With DFT (r2SCAN), we obtain for tetragonal SrTiN2 [#129] a net magnetic moment μ of 0.00 μB per atom.